Calculated properties

Calculations on a defect pair of an indium substitutional on gallium and an iron substitutional on gallium in hexagonal gallium(III) nitride (charge +1, spin 2, about Cs symmetry, nucleus: Ga with 4 N at 1.93 to 1.99 Å, 3.24 Å from the atom with the most spin, mean of 2 alike) with HSE (remark: the isotropic part lacks core polarization) yield a ⁶⁹Ga principal hyperfine coupling constant (smallest in magnitude) of 11.7 MHz, an intermediate-magnitude principal value of the ⁶⁹Ga hyperfine tensor of 12.4 MHz and a largest-magnitude principal value of the ⁶⁹Ga hyperfine tensor of 14.8 MHz.